InGaZnO4 (space group P2/m), W on In's site next to interstitial F, Ga and Zn ordered in rows, charge +2, on the In site with 6 O at 2.17 to 2.23 Å, atom: O with 1 W at 1.75 Å, 1 Zn at 2.08 Å and 1 F at 2.24 Å, 1.8 Å from the defect / r2SCAN ΔSCF (remark: such values missed their lab check) / oxygen 1s core-electron binding energy minus its value at the same site in the defect-free lattice: 1.22 eV / O 1s BE shift referenced to the mean over O sites in the pristine host: 0.98 eV / O 1s initial-state CLS vs. the equivalent site in defect-free bulk: 1.47 eV / core-hole screening component of the oxygen 1s XPS chemical shift vs. the same crystallographic site in the defect-free crystal: -0.25 eV
SiO2 film on the Si(001) substrate, O atom (bonded to 2 Si at 1.64 to 1.66 Å with an angle of 134°; 2.7 Å from the defect's centre; 3.1 Å into the amorphous SiO2 from the interface) at an O vacancy (charge 0; 5.3 Å into the amorphous SiO2 from the interface) in a stack / HSE06 ΔSCF (remark: atoms' shifts narrowly missed their lab check; one small model of the interface) / change in the same atom's O 1s binding energy on introducing the defect: -0.33 eV
amorphous Ga2O3, O atom (neighbours Ga at 1.83 Å (which has 4 O), Ga at 1.92 Å (5 O), Ga at 1.99 Å (3 O); 3.23 Å from the defect) at an O vacancy (charge 0; the missing O was bonded to 3 Ga; nearest metals Ga at 1.6 Å, Ga at 1.6 Å, Ga at 3.0 Å, Ga at 3.1 Å and Ga at 3.8 Å) / r2SCAN ΔSCF (remark: not checked against measurements; a learned potential made the glass) / O 1s chemical shift in binding energy, referenced to the average of all O sites in the defect-free film: 0.33 eV
bare Al(111), O atom (bonded to H and C, and to Al of the surface; donating an H bond to O) of intact adsorbed acetylacetone (enol), coverage 0.91 per nm² / RPBE ΔSCF on r2SCAN+rVV10 geometries (remark: not checked against measurements) / core-level O 1s binding-energy shift (relative to O bonded to H and C in gaseous Hacac, after adding the adsorbate-free surface's work function): -1.67 eV